Computed values

| compound | system | theory | remark | result |
|---|---|---|---|---|
| SiO₂(101) (α-cristobalite, 4.9 single silanols/nm²) | band of the skeletal bend at Mo bonded to three N and O (mixed with the skeletal bend at C bonded to three C and N; Mo-N stretch of N bonded to C and Mo; the higher in wavenumber of 2 such; one mode per cell) at the reacting site after the step O-H* + Mo(NtBu)2(NMe2)2 → O-Mo(NtBu)2(NMe2)* + HNMe2, supercell cross-section 1.6 nm² | PBEsol | not checked against measurements; the product may have lower forms; rough, from few k-points | infrared intensity (per cell, summed over both in-plane directions) 64 km/mol |
| pristine Si(001)(2×1) | band of the Si-H stretch of SiH bonded to three Si (one mode per cell) at the reacting site after the step H2O(g) → OH* + H* (at the two atoms of one dimer (bare Si and bare Si)), supercell cross-section 2.4 nm² | r2SCAN+rVV10 | not checked against measurements; this method's intensities are noisy on Si and Ge, and weak ones by twofold or more; the product may have lower forms | infrared intensity (per cell, field normal to the surface) 14 km/mol |